slab model of the antipolar orthorhombic Pbca ZrO2 (201) surface (free-standing, 8 cation layers), indexed on a 10.1 × 5.3 × 5.1 Å cell, with 3 H2O taken up on each face per 75 Å² cell by r²SCAN on r²SCAN+rVV10 geometries (remark: not checked against measurements) => E_rel w.r.t. monoclinic P21/c bulk and H2O(g) at 0 K 186.2 meV per cation, parent bulk phase energy with the monoclinic (P21/c) bulk set to zero 39.8 meV per cation